- bare α-quartz SiO2(0001), closed by siloxane bridges, reaction Sn(NMe2)4 → Sn(NMe2)3* + NMe2* (dissociative adsorption), 1.44 nm² cell: rev-vdW-DF2//r2SCAN+rVV10 (remark: r2SCAN+rVV10 missed its lab check on barriers; another bond may react more easily; may be largely strain) reverse barrier 0.03 eV